Calculated properties

BP₃N₆ (C2) by DFT (r2SCAN) => elastic shear modulus 109 GPa, Young's modulus 267 GPa
BaVAg6 (Pm) by DFT (r2SCAN) => largest local moment 1.47 Bohr magnetons, J_s 0.00 T, spin polarization ratio at the Fermi energy (absolute value) 0.00 %
GeWN₃ (P6₃/mmc), no spin by DFT (r2SCAN) => calculated band gap 1.6 eV
ZnMoS₄ (I-4) by DFT (r2SCAN) => mean atomic volume 25 Å³ per atom
Zr₂Sb₂O₇ (C2/c) by hybrid DFT (HSE06) => calculated minimum direct band gap 2.88 eV, calculated band gap including spin-orbit coupling 2.86 eV
TaCo (Pm-3m), no spin by DFT (r2SCAN) => E_form 0.1 eV/atom
CuTiTaO5 (P21) by DFT (r2SCAN) => elastic shear modulus 37 GPa, Young's modulus 96 GPa
CrNiC (Pnma) by DFT (r2SCAN) => mean atomic volume 9 Å³ per atom